Calculations on B migration by the interstitial mechanism in NbAl3 (I4/mmm) with RPBE on rescaled r2SCAN geometries (remark: not checked against measurements) yield a diffusion barrier in the (001) plane without zero-point correction of 2.17 eV and an activation energy for migration in the (001) plane including r2SCAN zero-point energy of 2.11 eV.